{"formula": "MgPt2Zn2Ga2", "sg": "R-3m", "xc": "DFT (PBEsol)", "room-temperature resistivity [μΩ-cm]": 9}
{"formula": "MgNi5", "sg": "Cmmm", "xc": "MACE-MPA-0 (machine-learned potential)", "V/N [Å³/atom]": 12}
{"formula": "PbMg2H6", "sg": "P4/mmm", "xc": "DFT (PBEsol)", "remark": "without LO-TO splitting", "ω_max(Γ) [cm-1]": 1709}
{"formula": "ordered In0.25Ga0.5Al0.25As", "sg": "Amm2", "case": "-1% uniaxial strain along [100]", "xc": "HSE06 hybrid DFT", "V/N [Å³/atom]": 24}
{"formula": "GaAl2As2Sb", "sg": "I-4m2", "case": "+0.75% uniaxial strain along [100]", "xc": "r2SCAN meta-GGA", "strain energy per atom [meV per atom]": 0.432, "tension-positive uniaxial stress [GPa]": 0.776}
{"formula": "HgN2", "sg": "C2/m", "xc": "DFT-LDA", "calculated bandgap energy [eV]": 0.7}
{"formula": "BaPtAu4", "sg": "Cmmm", "case": "at 2 GPa", "xc": "optB88-vdW", "calculated bandgap energy [eV]": 0.0}
{"formula": "Ti3Zn2Cd", "sg": "Cmmm", "xc": "HSE06 hybrid DFT", "softest optical mode frequency at q = 0 (negative if unstable) [cm-1]": 130.8}
{"formula": "Mg2GaSbN4", "sg": "Pmn21", "xc": "DFT (PBEsol)", "mean electronic dielectric constant ε∞": 5.745, "n∞ (orientational average)": 2.397}
{"formula": "ScIrGa5", "sg": "P4/mmm", "xc": "HSE06 hybrid DFT", "softest optical mode frequency at q = 0 (negative if unstable) [cm-1]": 93.96}
{"formula": "O", "sg": "P42/mnm", "case": "at 4.5 GPa", "xc": "r2SCAN+D3(BJ)", "maximum site-projected spin moment [μB]": 0.657}
{"formula": "ordered Sr2AsCl0.5Br0.5", "sg": "P2/m", "xc": "r2SCAN meta-GGA", "V/N [Å³/atom]": 32}